First-principles data

InGaZnO4 in a low-density amorphous state at 4.75 g/cm³, O atom (bonded to 2 In and 2 Zn; 2.88 Å from the defect) at an O vacancy holding one H (charge -1; as H on metal; the missing O was bonded to 1 In and 3 Zn; nearest metals Zn at 1.7 Å, In at 2.0 Å, Zn at 2.3 Å, Zn at 3.1 Å and Zn at 3.2 Å) by DFT (r2SCAN) (remark: such values missed their lab check; a learned potential made the glass; it may ionize in a larger cell; metals trap two of the electrons, and in HSE06 such forms are almost never as stable as charge +1) → ¹⁷O quadrupole coupling C_Q (eQV_zz/h) 3.05 MHz, asymmetry parameter of the nuclear quadrupole interaction 0.57